formula & system & functional & remark & mean reaction energy between zero coverage and this coverage [eV] & mean reaction energy between 1.9 nm⁻² and this coverage [eV] \\
\hline
hydroxylated monoclinic HfO2(001), with 7.6 bridging OH per nm², after replacing 3.8 OH per nm² by Cl & reaction OH(surface) + HCl(g) → Cl(surface) + H2O(g), 1.05 nm² cell & HSE06//r²SCAN+rVV10 & not checked against measurements & -0.02 & 0.05 \\